Computed values

* the gas-phase protolysis Ti(CH3)Cl3 + (CH3)3CNH2 → Ti((CH3)3CNH)Cl3 + CH4: ωB97X-D3(BJ) activation entropy at 298 K and 1 bar (from separated reactants, singlet path) -185.3 J/(mol K), zero-point contribution to the activation enthalpy (from separated reactants, singlet path) -4.0 kJ/mol
* the gas-phase abstraction IrH(CO)4 + Cl → Ir(CO)4 + HCl: ωB97X-D3(BJ) activation entropy at 298 K and 1 bar (from separated reactants, doublet path) -105.4 J/(mol K), zero-point contribution to the activation enthalpy (from separated reactants, doublet path) -6.1 kJ/mol
* formation of CH3SiH(CH3)SiF2CH3 from SiH(CH3)3 and SiF2 via gas-phase insertion: ωB97X-D3(BJ) activation entropy at 298 K and 1 bar (from separated reactants, singlet path) -172.3 J/(mol K), zero-point contribution to the activation enthalpy (from separated reactants, singlet path) 5.1 kJ/mol
* protolytic elimination of CH4 from Sn(CH3O)(CH3)3 + CH3OH to form Sn(CH3O)2(CH3)2 in the gas phase: ωB97X-D3(BJ) activation entropy at 298 K and 1 bar (from separated reactants, singlet path) -177.1 J/(mol K), zero-point contribution to the activation enthalpy (from separated reactants, singlet path) -5.1 kJ/mol